PET-OMAD-S (machine-learned potential) run on In5CP2N2 (C2/m) (remark: doubtful: the cell and its end members may not have kept one structure) finished: energy of mixing from In5CN4 and In5CP4 in the I4/m structure = 118.1 meV/atom